{"compound": "rubidium potassium chloride Rb2KCl3", "space_group": "P-3m1", "method": "DFT-r2SCAN", "lowest zone-center optical phonon frequency (negative if imaginary) [1/cm]": 58.02}
{"compound": "Fr2KYBr6", "space_group": "Fm-3m", "method": "LDA+SOC", "lowest zone-center optical phonon frequency (negative if imaginary) [1/cm]": -29.88}
{"compound": "MoSi2-type Au2Al", "space_group": "I4/mmm", "system": "-0.5% biaxial strain in the (001) plane", "method": "EAM (force field)", "lowest zone-center optical phonon frequency (negative if imaginary) [1/cm]": 95.78}
{"compound": "Hf3PbO8", "space_group": "Immm", "system": "-3% biaxial strain in the (001) plane, other dimensions held", "method": "DFT-r2SCAN", "lowest zone-center optical phonon frequency (negative if imaginary) [1/cm]": -27.19, "direction-averaged optical dielectric constant": 4.609, "directionally averaged long-wavelength refractive index": 2.147}